Computed values

## amorphous Si2N2O, reaction Si-O + HF → Si-F + H-O of one molecule with one Si-O bond, at one 1.68 Å bond picked for a low product, with the attacked Si bonded to 3 O and 1 N, and the leaving O to 2 Si at an angle of 89° to the bond
r2SCAN+rVV10 results
remark: this method missed its lab check on reaction energies; a learned potential made the glass; other bonds change too; the molecule splits at another bond first
G(products) − G(reactants) at 25 °C with each gas at 1 bar: -0.84 eV
G(products) − G(reactants) at 400 °C with each gas at 1 bar: -0.26 eV
G(products) − G(reactants) at 900 °C with each gas at 1 bar: 0.48 eV

## Si40C44H60 model of a-SiC:H at 42 at% H, reaction Si-CH3 + NH3 → Si-NH2 + CH4 of one molecule with one Si-CH3 bond, at one 1.87 Å bond picked for a low transition state, with the attacked Si bonded to 1 H and 3 C, and the leaving C to 3 H and 1 Si at angles of 107°, 112° and 114° to the bond
r2SCAN+rVV10 results
remark: this method missed its lab check on reaction energies; the glass is a bond-switching model
G(products) − G(reactants) at 25 °C with the by-product in the gas phase and each gas at 1 bar: -0.61 eV
G(products) − G(reactants) at 400 °C with the by-product in the gas phase and each gas at 1 bar: -0.58 eV
G(products) − G(reactants) at 900 °C with the by-product in the gas phase and each gas at 1 bar: -0.53 eV